Calculated properties

According to hybrid DFT (HSE06), chalcopyrite CuAlTe2 (window: 130 250) has a strongest infrared line between 130 and 250 cm⁻¹ in HSE06 of 160 cm⁻¹, a strength of the strongest infrared line between 130 and 250 cm⁻¹ in HSE06 of 20 km/mol per formula unit, a strength per volume of all the infrared lines between 130 and 250 cm⁻¹ in HSE06 of 0.50 km/mol per Å³, a share of the strongest infrared line between 130 and 250 cm⁻¹ in the strength of all, in HSE06 of 3 % and a highest vibration at Γ, without the longitudinal shift, in HSE06 of 325 cm⁻¹.